tetragonal cupric oxide (P4<sub>2</sub>/mmc, #131), (101) surface plane, film thickness 10.2 Å by r2SCAN → average DOS within approximately ±0.2 eV of the Fermi level 0.587 states/eV per atom